Computed values

r2SCAN+rVV10 predicts that AlLiRb2Cl6 (Fm-3m) has a ΔHf of -2.14 eV/atom.
HSE06 hybrid DFT gives AlMg3P3 (P21/c) a calculated Eg (direct) of 2.78 eV.
r2SCAN+U predicts that Sr2CrNpO6 (I4/m) has a calculated Eg (direct) of 1.07 eV.
DFT (PBE) predicts that AuCu3-type In3Y has a magnetization M of 0.00 μB/atom.
r2SCAN+rVV10 predicts that the (0001) facet of MgBa3S3Cl2 (P63/mcm) (another cut) (remark: perhaps lowered by a distortion) has an E_surf of 0.56 J/m2.
r2SCAN meta-GGA gives scheelite-type barium tungsten oxide (I41/a) a cell volume per atom of 16.8 A^3/atom.
DFT (PBE) gives V5Pt (P-3m1) a ΔHf of -0.26 eV/atom.
HSE06+D3 gives InScP2S6 (P21) a ΔHf of -0.78 eV/atom.
VASP (PBEsol with hybrid band edges) gives CuGaSe2 containing 10^17.2 Li atoms/cm³, grown at 600 °C, anion richness 1 (0 = anion-poor, 1 = anion-rich) and copper share 1 a log10 of the free hole concentration p in cm⁻³ of 17.69, a log10 of the compensating charge density in e/cm³ of 19.79 and a supersaturation of the dopant of -0.794 eV.
r2SCAN meta-GGA gives the (1 0 0) facet of GaKGeTe4 (I-4) (against: TiO2) an IE (semilocal DFT) of 5.80 eV and a depth of the conduction band minimum below the vacuum level in semilocal DFT of 4.34 eV.
r2SCAN meta-GGA gives AlThGeSi (P-3m1) a magnetization M of 0.00 μB/atom.
DFT (PBE) predicts that RuLa (Pm-3m) has a theoretical density of 8.82 g/cm^3, an E_hull (compound itself excluded from the hull) of 169 meV atom⁻¹, a cohesive energy per atom of 5.51 eV/atom and a D(EF) of 0.75 per eV per atom.